DFT results

r2SCAN gives the point defect $\mathrm{Si_{Ga}}$ (site 2 of 4) in Ga$_{8}$Sr$_{3}$ (space group C2/m) (substituted fraction x = 1/24) a lattice parameter along the a axis of 6.301 Å, a lattice parameter b of 25.68 Å, a lattice parameter c of 4.316 Å, an average distance from the impurity site to the 3 nearest atoms of 2.462 Å and a change in average atomic volume of -0.606 %.
HSE06 gives the point defect $\mathrm{Te_{i}}^{0}$ in Zn$_{4}$CdMgTe$_{6}$ (space group Pmm2) (24-atom simulation cell) a calculated maximum bandgap in the neighbourhood of the Fermi energy of 1.463 eV and a calculated E$_{LUMO}$ − E$_{HOMO}$ of 1.463 eV.
r2SCAN predicts that a (100) slab of InZnLa$_{6}$ (space group I4/mmm) (10.6 Å thick) has a density of states N(E) averaged over approximately E$_{F}$ ± 0.2 eV of 1.113 states/eV per atom.
PBEsol gives Cu$_{2}$MoTi$_{5}$ (space group I4/mmm) a volume of 14.9 A^3/atom.
HSE12 gives the point defect $\mathrm{V_{Sc}}^{0}$ in a sheet of InScS$_{3}$ (20-atom simulation cell) (remark: doubtful: the cell, or its vacuum, may be too small for this result) a calculated maximum bandgap in the neighbourhood of the Fermi energy of 2.073 eV, a calculated E$_{LUMO}$ − E$_{HOMO}$ of 2.073 eV and a largest local magnetic moment (spin contribution) of 0.390 μB.
LDA gives Sn$_{2}$In$_{6}$Mg (space group P-3m1) a ΔE$_{f}$ of -0.01 eV/atom.
LDA gives SnSrF$_{6}$ (space group P312) a calculated band-gap energy of 5.42 eV.
SCAN+rVV10 gives the point defect $\mathrm{S_{Cl}}$ in Sr$_{3}$SiCl$_{2}$ (space group C2/m) (substituted fraction x = 1/10) (remark: doubtful: it includes the strain energy of another functional's geometry) a substitution energy of -0.31 eV.
HSE06 gives SnGa$_{2}$NiAg$_{2}$La$_{3}$ (space group Amm2) a calculated band-gap energy of 0.00 eV.
HSE06 predicts that a neutral Sb vacancy in Au3In2Sb (space group C2/m) (36-atom cell) (remark: doubtful) has a density of states N(E) averaged over approximately E$_{F}$ ± 0.4 eV of 0.299 states/eV per atom.
HSE12s gives Ba6RhPd2Au (space group R3) a density of states N(E) averaged over approximately E$_{F}$ ± 0.4 eV of 0.559 states/eV per atom.
r2SCAN gives the point defect $\mathrm{P_{i}}^{0}$ in tantalum diarsenide (space group C2/m) (36-atom simulation cell, As-rich chemical potentials) a ΔE$_{f}$ of 4.60 eV.
mBEEF gives orthorhombic BiMg2KRbSb (space group Imm2, No. 44) a volume of 34.2 A^3/atom.
r²SCAN+SOC predicts that the point defect $\mathrm{V_{Zr}}^{0}$ in Zn$_{4}$AuZr (space group P6/mmm) (36-atom simulation cell) has a density of states N(E) averaged over approximately E$_{F}$ ± 0.4 eV of 0.365 states/eV per atom.
PBEsol predicts that Bi$_{3}$In$_{2}$Ca$_{2}$ (space group C2/m) has a density of states N(E) averaged over approximately E$_{F}$ ± 0.2 eV of 0.312 states/eV per atom.
r²SCAN+D3(BJ) predicts that P substituting for S (site 5 of 6) in Mo2SnS6 (space group P3m1) (1 in 24) has a lattice parameter along the a axis of 3.317 Å, a lattice parameter c of 18.17 Å, an average distance from the impurity site to the 3 nearest atoms of 2.435 Å and a change in average atomic volume of -0.543 %.
r²SCAN+SOC gives a (100) slab of Ru$_{2}$Mg$_{2}$P (space group P4/mbm) (12.0 Å thick) a density of states N(E) averaged over approximately E$_{F}$ ± 0.2 eV of 0.370 states/eV per atom.
PBEsol predicts that PdCo$_{2}$Se$_{4}$ (space group C2/m) has an incompressibility of 99 GPa.
SG4 predicts that the (001) surface of Ta10Nb (space group C2/m) (21.3 Å film) (remark: doubtful: it includes the strain energy of another functional's geometry) has a surface formation energy of 2.98 J/m².
r2SCAN gives Zn$_{3}$AgRh$_{2}$ (space group Cmmm) a ΔE$_{f}$ of -0.37 eV/atom.
PET-OMat-S (machine-learned potential) gives the (001) surface of TaIr2 (space group I41/amd) (12.0 Å film) a surface formation energy of 2.91 J/m².
HSE06 gives a (110) slab of MoW$_{4}$Nb$_{3}$ (space group P4mm) (6.7 Å thick) a density of states N(E) averaged over approximately E$_{F}$ ± 0.2 eV of 0.793 states/eV per atom.
r2SCAN predicts that a neutral Rb vacancy (site 2 of 2) in Rb2LaBiSe4 (space group P2/m) (32-atom cell) has a mean outward NN displacement Δr around the defect of 0.024 Å and a maximum displacement of a host atom from its unrelaxed position of 0.158 Å.
AK13 predicts that the point defect $\mathrm{C_{i}}^{0}$ in SnSi$_{6}$C$_{7}$ (space group R3) (28-atom simulation cell) has a calculated maximum bandgap in the neighbourhood of the Fermi energy of 1.040 eV and a calculated E$_{LUMO}$ − E$_{HOMO}$ of 0.824 eV.